## niobium mononitride (space group #187), aluminum impurity atoms dissolved, element-rich limits at μi = μi(pure element) or where a vacancy formation energy reaches zero, other compounds neglected
optB86b-vdW on r²SCAN geometries results
remark: not checked against measurements
equilibrium interstitial diffusion activation energy Q in the Nb-rich limit, measured from its lowest-energy site: 8.09 eV
equilibrium interstitial diffusion activation energy Q in the N-rich limit, measured from its lowest-energy site: 10.76 eV

## hafnium mononitride (space group #225), cobalt impurity atoms dissolved, element-rich limits at μi = μi(pure element) or where a vacancy formation energy reaches zero, other compounds neglected
r2SCAN meta-GGA results
remark: not checked against measurements
equilibrium interstitial diffusion activation energy Q in the Hf-rich limit, measured from its lowest-energy site: 5.07 eV
equilibrium interstitial diffusion activation energy Q in the N-rich limit, measured from its lowest-energy site: 5.59 eV

## tantalum monocarbide (space group #225), lithium impurity atoms dissolved, element-rich limits at μi = μi(pure element) or where a vacancy formation energy reaches zero, other compounds neglected
r2SCAN meta-GGA results
remark: not checked against measurements
equilibrium interstitial diffusion activation energy Q in the Ta-rich limit, measured from its lowest-energy site: 5.85 eV
equilibrium interstitial diffusion activation energy Q in the C-rich limit, measured from its lowest-energy site: 6.48 eV

## Ta4N3 (space group #139), ruthenium impurity atoms dissolved, ordered alloy, X-rich limits defined by the elements or vacancy instability, phase diagram restricted to this compound and its elements
optB86b-vdW on r²SCAN geometries results
remark: not checked against measurements; this route is in doubt
equilibrium interstitial diffusion activation energy Q in the Ta-rich limit, measured from its lowest-energy site: 6.66 eV
equilibrium interstitial diffusion activation energy Q in the N-rich limit, measured from its lowest-energy site: 7.45 eV

## vanadium mononitride (space group #187), aluminum impurity atoms dissolved, element-rich limits at μi = μi(pure element) or where a vacancy formation energy reaches zero, other compounds neglected
RPBE on r²SCAN geometries results
remark: not checked against measurements; a structure wasn't relaxed in its final electronic state
equilibrium interstitial diffusion activation energy Q in the V-rich limit, measured from its lowest-energy site: 8.19 eV
equilibrium interstitial diffusion activation energy Q in the N-rich limit, measured from its lowest-energy site: 10.14 eV

## pentatitanium trisilicide (space group #193), ruthenium impurity atoms dissolved, element-rich limits at μi = μi(pure element) or where a vacancy formation energy reaches zero, other compounds neglected
r2SCAN meta-GGA results
remark: not checked against measurements
equilibrium interstitial diffusion activation energy Q in the Ti-rich limit, measured from its lowest-energy site: 1.91 eV
equilibrium interstitial diffusion activation energy Q in the Si-rich limit, measured from its lowest-energy site: 2.91 eV

## TaN (space group P-6m2), dissolved Ti, rich limits set by the pure elements or spontaneous vacancies, ignoring other compounds
PBEsol on r²SCAN geometries results
remark: not checked against measurements; this route is in doubt
equilibrium interstitial diffusion activation energy Q in the Ta-rich limit, measured from its lowest-energy site: 13.62 eV
equilibrium interstitial diffusion activation energy Q in the N-rich limit, measured from its lowest-energy site: 16.29 eV

## tungsten disilicide (space group #139), tantalum impurity atoms dissolved, element-rich limits at μi = μi(pure element) or where a vacancy formation energy reaches zero, other compounds neglected
RPBE on r²SCAN geometries results
remark: not checked against measurements; may not be converged with the cell's size; this route is in doubt
equilibrium interstitial diffusion activation energy Q in the W-rich limit, measured from its lowest-energy site: 9.72 eV
equilibrium interstitial diffusion activation energy Q in the Si-rich limit, measured from its lowest-energy site: 10.63 eV

## tantalum metal (space group #229), manganese impurity atoms dissolved
PBEsol on r²SCAN geometries results
remark: the same calculation in r2SCAN missed its lab check; this route is in doubt
equilibrium interstitial diffusion activation energy Q, measured from its lowest-energy site: 3.28 eV

## tungsten semicarbide (space group #162), ruthenium impurity atoms dissolved, element-rich limits at μi = μi(pure element) or where a vacancy formation energy reaches zero, other compounds neglected
RPBE on r²SCAN geometries results
remark: not checked against measurements
equilibrium interstitial diffusion activation energy Q in the W-rich limit, measured from its lowest-energy site: 5.20 eV
equilibrium interstitial diffusion activation energy Q in the C-rich limit, measured from its lowest-energy site: 5.26 eV

## tantalum hemicarbide (space group #164), silver impurity atoms dissolved, element-rich limits at μi = μi(pure element) or where a vacancy formation energy reaches zero, other compounds neglected
r2SCAN meta-GGA results
remark: not checked against measurements; a lower, disordered structure isn't counted; this route is in doubt
equilibrium interstitial diffusion activation energy Q in the Ta-rich limit, measured from its lowest-energy site: 7.18 eV
equilibrium interstitial diffusion activation energy Q in the C-rich limit, measured from its lowest-energy site: 8.28 eV

## CoSi2 (space group Fm-3m), dissolved Na, rich limits set by the pure elements or spontaneous vacancies, ignoring other compounds
optB86b-vdW on r²SCAN geometries results
remark: not checked against measurements
equilibrium interstitial diffusion activation energy Q in the Co-rich limit, measured from its lowest-energy site: 2.62 eV
equilibrium interstitial diffusion activation energy Q in the Si-rich limit, measured from its lowest-energy site: 2.29 eV